First-principles data

Within HSE06 hybrid DFT, a neutral palladium vacancy in PdTa₃ (Pm3̄n, no. 223) (supercell of 32 atoms, under palladium-rich conditions) (remark: doubtful: it includes the strain energy of another functional's geometry) is found to have an energy of formation of 4.4 eV.
Within r2SCAN meta-GGA, a (112̄0)-oriented Zr₄CSb₂As surface (P3̄m1, no. 164) (7.2-Å-thick slab) is found to have an electronic DOS in a window of about ±0.2 eV centered on the Fermi energy of 0.549 states/eV per atom.